compound & space group & case & functional & remark & result \\
\hline
Cr$_{2}$MoRh$_{6}$Pt$_{3}$ & C2/m & - & HSE06 & - & formation energy -0.3 eV per atom \\
MgGaAlSe$_{2}$STe & P1 & - & PBEsol+D3 & doubtful & hole mass (harmonic mean over directions) 0.421 m_e \\
Ba$_{2}$Ag$_{2}$SeTeCl$_{2}$ & P4mm & - & HSE06 & - & formation energy -1.6 eV per atom \\
ScAgCuMg & F$\bar{4}$3m & - & HSE06 & - & density of states within about 0.2 eV of the Fermi level 0.556 states/eV per atom; mean Fermi velocity 6.266 10⁵ m/s; shear modulus (Hill average) 31.67 GPa; Young's modulus (Hill average) 83.46 GPa; elastic constant C11 101.9 GPa; elastic constant C12 63.44 GPa \\
CaAg$_{2}$GeS$_{4}$ & I222 & +1.5% strain applied along the [100] axis & HSE06 & - & lowest optical phonon at the zone centre (negative if imaginary) 47.38 cm⁻¹ \\
K$_{2}$AuCuS$_{2}$ & C2/m & - & TASK & - & electron effective mass 0.42 electron masses \\
PtCoNi2Si2 & P4mm & on the lattice of PtPdNi2Si2 & r²SCAN & - & density of states within about 0.2 eV of the Fermi level 0.191 states/eV per atom; spin polarisation near the Fermi level -17.36 %; largest spin moment on one atom 1.241 μB \\
LiVPtZn & F$\bar{4}$3m & in the unit cell of LiNbPtZn & SCAN & - & theoretical smallest direct gap 0.623 eV \\
SrGaAlS$_{4}$ & P4/nbm & - & LDA & - & volume 22 Å³ per atom \\
LaSiAl$_{3}$ & I4mm & - & r²SCAN & - & resistivity from phonons at 300 K (in the basal plane) 28.53 μΩ cm; resistivity from phonons at 300 K (along c) 19.74 μΩ cm; electron-phonon coupling constant λ 0.517; electrons' mean free path at 300 K 7.354 nm \\
InGaYP3 & P63mc & - & r²SCAN & doubtful & mean electronic relative permittivity 9.072; long-wavelength refractive index (mean over directions) 3.012 \\
Sc$_{3}$In$_{2}$N$_{5}$ & C2/m & - & PBEsol & without LO-TO splitting & highest zone-center phonon 578 cm⁻¹ \\
BaCa8As6 & R-3 & on the lattice of BaSr8As6 & PBEsol & without LO-TO splitting & highest zone-center phonon 198 cm⁻¹ \\
Ta3InC & Cmcm & - & r2SCAN+SOC & - & density of states within about 0.2 eV of the Fermi level 0.326 states/eV per atom \\
La3SnO & Pm-3m & - & HSE06 & without LO-TO splitting & highest zone-center phonon 352 cm⁻¹ \\
In$_{5}$Ga$_{2}$Sb$_{3}$As$_{4}$ & R3m & - & PET-OMAD-S (machine-learned potential) & - & lowest optical phonon at the zone centre (negative if imaginary) 22.25 cm⁻¹ \\